Task: estimate the PBEsol result for Y/Nb-substituted BaTiO3 in the perovskite structure (1 Ti-site Y and 1 Ti-site Nb per 8 f.u.) (energetically most favorable arrangement found, stress-free monoclinic cell (Cm)) (remark: not checked against measurements).
Answer: lowest zone-center optical phonon frequency of the 40-atom cell without LO-TO splitting 80 cm-1 and highest zone-centre optical phonon frequency in the 40-atom cell without LO-TO splitting 821 cm-1

Task: estimate the PBEsol result for perovskite CaTiO3 with 1 La for Ca and 1 Ga for Ti in 8 formula units (one quasi-random cell, stress-free, space group P1) (remark: not checked against measurements).
Answer: lowest zone-center optical phonon frequency of the 40-atom cell without LO-TO splitting 79 cm-1 and highest zone-centre optical phonon frequency in the 40-atom cell without LO-TO splitting 790 cm-1

Task: estimate the PBEsol result for perovskite SrTiO3 with 1 Y for Ti and 1 F for O in 4 formula units (lowest arrangement found, stress-free, space group P1) (remark: not checked against measurements).
Answer: lowest zone-center optical phonon frequency of the 20-atom cell without LO-TO splitting 64 cm-1 and highest zone-centre optical phonon frequency in the 20-atom cell without LO-TO splitting 786 cm-1

Q: What does PBEsol give for anatase TiO2 with 1 B for Ti and 1 Ta for Ti in 8 formula units (lowest arrangement found, stress-free, space group P1) (remark: not checked against measurements)?
A: The lowest zone-center optical phonon frequency of the 24-atom cell without LO-TO splitting is 56 cm-1 and the highest zone-centre optical phonon frequency in the 24-atom cell without LO-TO splitting is 1269 cm-1.

Task: estimate the PBEsol result for (La, Ta) co-doped rutile TiO2 with 1 La and 1 Ta on Ti sites in 8 formula units (minimum-energy configuration among those examined, symmetry P1, at zero applied stress) (remark: not checked against measurements; the rutile cell is partly reconstructed).
Answer: lowest zone-center optical phonon frequency of the 24-atom cell without LO-TO splitting 61 cm-1 and highest zone-centre optical phonon frequency in the 24-atom cell without LO-TO splitting 875 cm-1

Task: estimate the PBEsol result for a superlattice built from repeated rutile TiO2/SnO2 (110) bilayers (stacking: 3/1 cation planes, applied stress: none, space group: P1) (remark: not checked against measurements; the rutile cell can't hold a distortion that may lower it).
Answer: lowest zone-center optical phonon frequency of the 48-atom cell without LO-TO splitting 49 cm-1 and highest zone-centre optical phonon frequency in the 48-atom cell without LO-TO splitting 818 cm-1

Q: What does PBEsol give for rutile TiO2 ((001) epi layer, imposed strain = 50% of the fully clamped value on MoO2, sp. gr. I-4) (remark: not checked against measurements)?
A: The lowest zone-center optical phonon frequency of the 24-atom cell without LO-TO splitting is 38 cm-1 and the highest zone-centre optical phonon frequency in the 24-atom cell without LO-TO splitting is 767 cm-1.

Q: What does PBEsol give for a superlattice built from repeated rutile TiO2/GeO2 (101) bilayers (P21/c symmetry, alternating blocks of 2 and 1 cation planes, mechanically free) (remark: not checked against measurements)?
A: The lowest zone-center optical phonon frequency of the 36-atom cell without LO-TO splitting is 115 cm-1 and the highest zone-centre optical phonon frequency in the 36-atom cell without LO-TO splitting is 797 cm-1.

Q: What does PBEsol give for rutile TiO2 with 3 Sc substituting for Ti and 1 Sc interstitial per 16 formula units (minimum-energy configuration among those examined, symmetry P1, at zero applied stress) (remark: not checked against measurements; the rutile cell can't hold a distortion that may lower it)?
A: The lowest zone-center optical phonon frequency of the 49-atom cell without LO-TO splitting is 84 cm-1 and the highest zone-centre optical phonon frequency in the 49-atom cell without LO-TO splitting is 836 cm-1.

Q: What does PBEsol give for a Ruddlesden-Popper Sr3Ti2O7 supercell (2 f.u.) containing 1 La on the Sr sublattice and 1 Sc on the Ti sublattice (minimum-energy configuration among those examined, symmetry P1, at zero applied stress) (remark: not checked against measurements)?
A: The lowest zone-center optical phonon frequency of the 24-atom cell without LO-TO splitting is 53 cm-1 and the highest zone-centre optical phonon frequency in the 24-atom cell without LO-TO splitting is 810 cm-1.

Task: estimate the PBEsol result for a coherent, periodic multilayer of rock-salt-type MgO and BeO with layers parallel to (110) (stacking: 4/2 cation planes, applied stress: none, space group: P21) (remark: not checked against measurements).
Answer: lowest zone-center optical phonon frequency of the 24-atom cell without LO-TO splitting 143 cm-1 and highest zone-centre optical phonon frequency in the 24-atom cell without LO-TO splitting 1078 cm-1

Task: estimate the PBEsol result for CaTiO3 perovskite (2 Ta_Ti + 1 Ca vacancy per 8 f.u.) (minimum-energy configuration among those examined, symmetry P1, at zero applied stress) (remark: not checked against measurements).
Answer: lowest zone-center optical phonon frequency of the 39-atom cell without LO-TO splitting 74 cm-1 and highest zone-centre optical phonon frequency in the 39-atom cell without LO-TO splitting 850 cm-1

Q: What does PBEsol give for a SrTiO3/CaTiO3 superlattice (perovskite structure, (001) orientation) (1 and 1 cation planes in turn, stress-free, space group Pmc21) (remark: not checked against measurements)?
A: The lowest zone-center optical phonon frequency of the 40-atom cell without LO-TO splitting is 66 cm-1 and the highest zone-centre optical phonon frequency in the 40-atom cell without LO-TO splitting is 811 cm-1.

Task: estimate the PBEsol result for Zr-alloyed SrTiO3 perovskite with 1 Zr on the Ti sublattice per 4 formula units ((110) film, +2% epitaxial strain, P1 structure) (remark: not checked against measurements; for one orientation of the dopants).
Answer: lowest zone-center optical phonon frequency of the 20-atom cell without LO-TO splitting 38 cm-1 and highest zone-centre optical phonon frequency in the 20-atom cell without LO-TO splitting 794 cm-1

Q: What does PBEsol give for a (111) superlattice of perovskite SrTiO3 and SrSnO3 (1 and 1 cation planes in turn, stress-free, space group P21/c) (remark: not checked against measurements)?
A: The lowest zone-center optical phonon frequency of the 40-atom cell without LO-TO splitting is 70 cm-1 and the highest zone-centre optical phonon frequency in the 40-atom cell without LO-TO splitting is 776 cm-1.

Task: estimate the PBEsol result for Ba-alloyed SrZrO3 perovskite with 2 Ba on the Sr sublattice per 8 formula units (one quasirandom arrangement, vanishing stress tensor, sp. gr. P21/m) (remark: not checked against measurements).
Answer: lowest zone-center optical phonon frequency of the 40-atom cell without LO-TO splitting 65 cm-1 and highest zone-centre optical phonon frequency in the 40-atom cell without LO-TO splitting 780 cm-1

Q: What does PBEsol give for SrTiO3 perovskite (2 Er_Ti + 1 O vacancy per 4 f.u.) (min-energy config. found, stress = 0, SG Pm) (remark: not checked against measurements)?
A: The lowest zone-center optical phonon frequency of the 19-atom cell without LO-TO splitting is 54 cm-1 and the highest zone-centre optical phonon frequency in the 19-atom cell without LO-TO splitting is 774 cm-1.

Q: What does PBEsol give for rutile-phase TiO2 with 1 substitutional Ge on the Ti sublattice per 8-formula-unit supercell ((101)-oriented film, in-plane lattice parameters fixed to those of SnO2, space group P1) (remark: not checked against measurements)?
A: The lowest zone-center optical phonon frequency of the 24-atom cell without LO-TO splitting is 79 cm-1 and the highest zone-centre optical phonon frequency in the 24-atom cell without LO-TO splitting is 762 cm-1.

Q: What does PBEsol give for TiO2 anatase (coherently strained (001) film, biaxial ε_∥ = +1%, I41/amd symmetry) (remark: not checked against measurements)?
A: The lowest zone-center optical phonon frequency of the 24-atom cell without LO-TO splitting is 64 cm-1 and the highest zone-centre optical phonon frequency in the 24-atom cell without LO-TO splitting is 788 cm-1.

Q: What does PBEsol give for anatase TiO2:In,H (2 In replacing Ti, 2 interstitial H, 8-formula-unit cell) (minimum-energy configuration among those examined, symmetry P1, at zero applied stress) (remark: not checked against measurements)?
A: The lowest zone-center optical phonon frequency of the 26-atom cell without LO-TO splitting is 60 cm-1 and the highest zone-centre optical phonon frequency in the 26-atom cell without LO-TO splitting is 2706 cm-1.

Q: What does PBEsol give for the perovskite phase of LaScO3 (coherently strained (110) film, biaxial ε_∥ = 0%, P-1 symmetry) (remark: not checked against measurements)?
A: The lowest zone-center optical phonon frequency of the 20-atom cell without LO-TO splitting is 90 cm-1 and the highest zone-centre optical phonon frequency in the 20-atom cell without LO-TO splitting is 662 cm-1.

Q: What does PBEsol give for rutile TiO2 with 2 Al for Ti and 2 Cl for O in 8 formula units (lowest arrangement found, stress-free, space group Cm) (remark: not checked against measurements)?
A: The lowest zone-center optical phonon frequency of the 24-atom cell without LO-TO splitting is 96 cm-1 and the highest zone-centre optical phonon frequency in the 24-atom cell without LO-TO splitting is 822 cm-1.

Q: What does PBEsol give for anatase TiO2 with 1 Ga for Ti and 1 Cl for O in 16 formula units (lowest arrangement found, stress-free, space group P1) (remark: not checked against measurements)?
A: The lowest zone-center optical phonon frequency of the 48-atom cell without LO-TO splitting is 64 cm-1 and the highest zone-centre optical phonon frequency in the 48-atom cell without LO-TO splitting is 836 cm-1.

Q: What does PBEsol give for Y/Nb-substituted CaTiO3 in the perovskite structure (1 Ti-site Y and 1 Ti-site Nb per 8 f.u.) (minimum-energy configuration among those examined, symmetry P1, at zero applied stress) (remark: not checked against measurements)?
A: The lowest zone-center optical phonon frequency of the 40-atom cell without LO-TO splitting is 58 cm-1 and the highest zone-centre optical phonon frequency in the 40-atom cell without LO-TO splitting is 801 cm-1.

Q: What does PBEsol give for an anatase TiO2 supercell of 8 formula units with 2 In substituting for Ti and 2 Cl for O (energetically most favorable arrangement found, stress-free monoclinic cell (Cm)) (remark: not checked against measurements; the anatase cell is probably only metastable)?
A: The lowest zone-center optical phonon frequency of the 24-atom cell without LO-TO splitting is 54 cm-1 and the highest zone-centre optical phonon frequency in the 24-atom cell without LO-TO splitting is 862 cm-1.

Q: What does PBEsol give for rutile TiO2 with 2 Sb for Ti and 2 N for O in 8 formula units (lowest arrangement found, stress-free, space group Cm) (remark: not checked against measurements)?
A: The lowest zone-center optical phonon frequency of the 24-atom cell without LO-TO splitting is 44 cm-1 and the highest zone-centre optical phonon frequency in the 24-atom cell without LO-TO splitting is 874 cm-1.

Q: What does PBEsol give for TiO2 in the anatase structure with Ti-site substitution of 1 Zr per 8 f.u. (epitaxial (101) film at -2% misfit strain, monoclinic Cm) (remark: not checked against measurements)?
A: The lowest zone-center optical phonon frequency of the 24-atom cell without LO-TO splitting is 56 cm-1 and the highest zone-centre optical phonon frequency in the 24-atom cell without LO-TO splitting is 844 cm-1.

Task: estimate the PBEsol result for anatase TiO2:Lu,H (1 Lu replacing Ti, 1 interstitial H, 8-formula-unit cell) (energetically most favorable arrangement found, stress-free monoclinic cell (Cm)) (remark: not checked against measurements).
Answer: lowest zone-center optical phonon frequency of the 25-atom cell without LO-TO splitting 51 cm-1 and highest zone-centre optical phonon frequency in the 25-atom cell without LO-TO splitting 3409 cm-1

Task: estimate the PBEsol result for Ta/N co-doped CaTiO3 perovskite (1 Ta replacing Ti and 1 N replacing O per 8 f.u.) (minimum-energy configuration among those examined, symmetry P1, at zero applied stress) (remark: not checked against measurements).
Answer: lowest zone-center optical phonon frequency of the 40-atom cell without LO-TO splitting 55 cm-1 and highest zone-centre optical phonon frequency in the 40-atom cell without LO-TO splitting 905 cm-1

Task: estimate the PBEsol result for an anatase cell of 8 TiO2 units with 1 Ga and 1 Ta occupying Ti positions (space group P-42m, lowest-energy configuration sampled, fully relaxed at zero pressure) (remark: not checked against measurements).
Answer: lowest zone-center optical phonon frequency of the 24-atom cell without LO-TO splitting 63 cm-1 and highest zone-centre optical phonon frequency in the 24-atom cell without LO-TO splitting 842 cm-1

Q: What does PBEsol give for the rock-salt phase of MgO (coherently strained (111) film, biaxial ε_∥ = -2%, R-3m symmetry) (remark: not checked against measurements)?
A: The lowest zone-center optical phonon frequency of the 16-atom cell without LO-TO splitting is 288 cm-1 and the highest zone-centre optical phonon frequency in the 16-atom cell without LO-TO splitting is 582 cm-1.

Task: estimate the PBEsol result for anatase TiO2 with 2 Sc for Ti and 2 F for O in 8 formula units (lowest arrangement found, stress-free, space group C2/m) (remark: not checked against measurements).
Answer: lowest zone-center optical phonon frequency of the 24-atom cell without LO-TO splitting 55 cm-1 and highest zone-centre optical phonon frequency in the 24-atom cell without LO-TO splitting 812 cm-1